DFT (r2SCAN) predicts that ordered W<sub>0.5</sub>Mo<sub>0.5</sub>B (space group I4<sub>1</sub>md) has a 450 nm reflectance of 56 %, a 550 nm reflectance of 65 %, a 633 nm reflectance of 62 % and a 650 nm reflectance of 62 %.

DFT (r2SCAN) gives MnIr3 (space group I4/mmm) a 450 nm reflectance of 67 %, a 550 nm reflectance of 68 %, a 633 nm reflectance of 68 % and a 650 nm reflectance of 69 %.

DFT (r2SCAN) predicts that YbHgF<sub>4</sub> (space group P4/mmm) has a 450 nm reflectance of 4 %, a 550 nm reflectance of 3 %, a 633 nm reflectance of 4 % and a 650 nm reflectance of 4 %.

DFT (r2SCAN) predicts that YPt<sub>4</sub>Ga<sub>6</sub> (space group P-6m2) has a 450 nm reflectance of 49 %, a 550 nm reflectance of 63 %, a 633 nm reflectance of 67 % and a 650 nm reflectance of 67 %.

DFT (r2SCAN) gives BaRh<sub>12</sub>B<sub>6</sub> (space group R-3m) a 450 nm reflectance of 55 %, a 550 nm reflectance of 56 %, a 633 nm reflectance of 59 % and a 650 nm reflectance of 59 %.

DFT (r2SCAN) predicts that YMg<sub>4</sub>Zn<sub>2</sub> (space group P4<sub>2</sub>/mnm) has a 450 nm reflectance of 61 %, a 550 nm reflectance of 70 %, a 633 nm reflectance of 74 % and a 650 nm reflectance of 74 %.

DFT (r2SCAN) gives Pd<sub>9</sub>Au<sub>2</sub>Sb (space group P4/mmm) a 450 nm reflectance of 57 %, a 550 nm reflectance of 61 %, a 633 nm reflectance of 64 % and a 650 nm reflectance of 65 %.

DFT (r2SCAN) gives LaRh3Cu2 (space group P6/mmm) a 450 nm reflectance of 57 %, a 550 nm reflectance of 63 %, a 633 nm reflectance of 66 % and a 650 nm reflectance of 66 %.

DFT (r2SCAN) predicts that PtGaO<sub>2</sub> (space group R-3m) has a 450 nm reflectance of 31 %, a 550 nm reflectance of 27 %, a 633 nm reflectance of 36 % and a 650 nm reflectance of 38 %.

DFT (r2SCAN) gives LaMg<sub>2</sub>Ag<sub>2</sub>In<sub>2</sub> (space group R-3m) a 450 nm reflectance of 49 %, a 550 nm reflectance of 52 %, a 633 nm reflectance of 50 % and a 650 nm reflectance of 50 %.

DFT (r2SCAN) gives Y<sub>2</sub>InSi<sub>2</sub> (space group Pbam) a 450 nm reflectance of 51 %, a 550 nm reflectance of 54 %, a 633 nm reflectance of 55 % and a 650 nm reflectance of 55 %.

DFT (r2SCAN) predicts that ScPd<sub>5</sub>Al (space group P4/mmm) has a 450 nm reflectance of 58 %, a 550 nm reflectance of 57 %, a 633 nm reflectance of 53 % and a 650 nm reflectance of 52 %.

r2SCAN+rVV10 predicts that Pt<sub>2</sub>SnBi<sub>3</sub> (space group Pm) has a 450 nm reflectance of 63 %, a 550 nm reflectance of 61 %, a 633 nm reflectance of 59 % and a 650 nm reflectance of 60 %.

r2SCAN+U gives Sr2MnO3Cl (space group P4/nmm) a 450 nm reflectance of 9 %, a 550 nm reflectance of 10 %, a 633 nm reflectance of 11 % and a 650 nm reflectance of 10 %.

DFT (r2SCAN) gives Sm-type holmium a 450 nm reflectance of 54 %, a 550 nm reflectance of 53 %, a 633 nm reflectance of 56 % and a 650 nm reflectance of 56 %.

DFT (r2SCAN) gives Sr<sub>2</sub>Ag<sub>2</sub>In (space group C2/c) a 450 nm reflectance of 61 %, a 550 nm reflectance of 67 %, a 633 nm reflectance of 67 % and a 650 nm reflectance of 67 %.

DFT (r2SCAN) gives Re<sub>3</sub>Tc (space group P6<sub>3</sub>/mmc) a 450 nm reflectance of 57 %, a 550 nm reflectance of 57 %, a 633 nm reflectance of 57 % and a 650 nm reflectance of 57 %.

r2SCAN+rVV10 predicts that InSnSbSe (space group R3m) has a 450 nm reflectance of 52 %, a 550 nm reflectance of 50 %, a 633 nm reflectance of 43 % and a 650 nm reflectance of 42 %.

DFT (r2SCAN) predicts that LaNi<sub>4</sub>Ge<sub>2</sub> (space group R-3m) has a 450 nm reflectance of 47 %, a 550 nm reflectance of 49 %, a 633 nm reflectance of 55 % and a 650 nm reflectance of 57 %.

DFT (r2SCAN) gives PrZn (space group Pm-3m) a 450 nm reflectance of 54 %, a 550 nm reflectance of 55 %, a 633 nm reflectance of 56 % and a 650 nm reflectance of 57 %.

DFT (r2SCAN) gives Ti<sub>4</sub>Fe<sub>3</sub>Co (space group Pmmm) a 450 nm reflectance of 53 %, a 550 nm reflectance of 52 %, a 633 nm reflectance of 56 % and a 650 nm reflectance of 56 %.

DFT (r2SCAN) predicts that Mn<sub>4</sub>Ni<sub>2</sub>GeSi (space group P-4m2) has a 450 nm reflectance of 49 %, a 550 nm reflectance of 48 %, a 633 nm reflectance of 54 % and a 650 nm reflectance of 55 %.

r2SCAN+rVV10 predicts that LaBiSb (space group Cmcm) has a 450 nm reflectance of 50 %, a 550 nm reflectance of 49 %, a 633 nm reflectance of 48 % and a 650 nm reflectance of 48 %.

DFT (r2SCAN) predicts that Ba3Rh4Sn4 (space group I-43m) has a 450 nm reflectance of 44 %, a 550 nm reflectance of 47 %, a 633 nm reflectance of 44 % and a 650 nm reflectance of 44 %.